According to GGA-PBEsol, Zr2CrIr2CuGa2 (P-4m2) has a mass per unit volume of 11.25 g/cm^3, a nearest-neighbor distance averaged over all atoms of 2.696 Å, a unit-cell parameter a of 4.412 Å, a unit-cell parameter c of 6.232 Å and a mean distance between the zirconium site and the 8 closest atoms of 2.701 Å.
According to r²SCAN, PdAl8 (I4/mmm) has a mass per unit volume of 3.826 g/cm^3, a nearest-neighbor distance averaged over all atoms of 2.754 Å, a unit-cell parameter a of 8.387 Å, a unit-cell parameter c of 3.977 Å and a mean distance between the palladium site and the 12 closest atoms of 2.772 Å.